Simulation summary

Calculations on the In_{Ti} defect in MoSi2-type PdTi₂ in I4/mmm, No. 139 (1 out of 18) with DFT-PBEsol yield an energy of substitution of 0.26 eV.
With PET-OMat-S (machine-learned potential), we obtain for the (100) surface of Fe2RhAu in I4/mmm (3.8 Å film) (remark: doubtful: this method may have relaxed the cell to another structure than the given one) a specific surface energy of 1.80 J/m².
Calculations on the (110) surface of LaSc5Rh4 in P4/mmm (9.1 Å film) with rMS-RPBEl yield a calculated electronic band gap of 0.00 eV.
With DFT-r2SCAN, we obtain for the Ti_{Ga} defect in rhombohedral lanthanum gallate in R3̄c, No. 167 (with 12.5% titanium) a net spin magnetization integrated over the cell of 1 μB and a maximum local spin moment of 0.675 μB.